First-principles data

At the HSE level, N on O's site in anatase TiO2 in I41/amd (remark: a further charge may be stable; not checked against measurements) shows a highest stable charge of 5 e and a lowest stable charge of -1 e.

According to r²SCAN+rVV10 with HSE06 band edges + a polaron self-interaction correction, the Y_{B} defect in h-BN in #194 (remark: may be too deep; less sure for a partly filled d or f shell; the host's gap may be too narrow) has a transition level above valence band (+1/0) of 1.20 eV and a transition level below conduction band (+1/0) of 4.31 eV.

According to DD-PBE0 + transition-state theory with r²SCAN prefactors, H_i defect in amorphous In-Zn oxide, cation ratio In:Zn = 1:5 (N = 150 atoms, sample 6) (remark: a learned potential made the glass; the activation energy is too high, to judge by measurements; the highest saddle's energy is only estimated) has an activation energy of the defect's diffusivity (charge +1, 100 to 400 °C) of 0.91 eV and a log10 of the diffusivity's Arrhenius prefactor in cm²/s (charge +1, 100 to 400 °C) of -2.1.

At the B2GP-PLYP-D3(BJ)//ωB97X-D3(BJ) level, the EI fragmentation pathway AsI + e⁻ → As⁺ + I + 2e⁻ (gas phase) (remark: not checked against measurements; an atom's spin-orbit lowering may be too small) shows a thermochemical threshold energy at 0 K of 11.75 eV.